Computed values

According to BLYP+D3, the (11-20) surface of GaAl3Sb4 (space group R3m) (6.5 Å film) has an ionization energy of 4.38 eV.
According to rev-vdW-DF2, an ultrathin sheet of 2H-molybdenum ditelluride (2-layer stack) has a mean electron effective mass of 0.54 m_e.
According to DFT (r2SCAN), Sc3Lu5Te (space group No. 189) has a density of 7.771 g/cm³, a mean distance to the nearest neighbour of 3.160 Å, a lattice constant a of 8.812 Å, a lattice constant c of 3.613 Å, a mean distance from Lu to its 11 nearest neighbours of 3.356 Å and a mean distance from Sc to its 11 nearest neighbours of 3.417 Å.
According to DFT (r2SCAN), the (11-20) surface of SnGeSTe (space group R3m) (4.2 Å film) (remark: doubtful: it includes the strain energy of another functional's geometry) has a surface energy of 0.12 J/m2.
At the hybrid DFT (HSE06) level, an ultrathin sheet of Sn4HfS10 (space group No. 12) (2-layer stack) (remark: doubtful: the k-mesh, or the interpolation on it, may be too coarse) shows a calculated band gap of 1.95 eV.
According to revPBE, Va_N (q = 0) (next to 3 In and 3 Sc) in AlInScN3 (space group No. 156) (24-atom supercell) has a calculated widest gap near the Fermi level of 1.195 eV and a calculated gap between filled and empty levels of 0.000 eV.
At the DFT (PBEsol) level, As_Ge (site 4 of 4) in ordered Si0.5Ge0.5 (space group No. 1) (1 of 16 replaced) shows a calculated widest gap near the Fermi level of 0.308 eV and a calculated gap between filled and empty levels of 0.000 eV. In the lab, Si0.5Ge0.5 (alloy, amorphous) shows an optical gap of 1.43 eV (film, hydrogenated a-Si,Ge:H, about 50 at.% Ge, magnetron sputtered, Tauc plot).
At the DFT (PBE) level, the (001) surface of cadmium(II) oxide (space group No. 225) (t_film = 9.4 Å) shows a density of states within about 0.2 eV of the Fermi level of 0.055 states/eV per atom.
According to PBE+D3(BJ), the (010) surface of Ga3Sb2P (space group No. 44) (t_film = 6.2 Å) has a surface energy of 0.74 J/m2.
At the DFT (PBE) level, the (110) surface of half-Heusler NiScSb (space group No. 216) (t_film = 4.3 Å) shows an electron affinity of 3.40 eV.
According to DFT (r2SCAN), the (10-11) surface of hexagonal GeSb2Te4 (space group R-3m) (11.2 Å film) has a work function of 4.91 eV.
At the AM05 level, SnPbGe2 (space group Pm) shows a density of states within about 0.4 eV of the Fermi level of 0.216 states/eV per atom.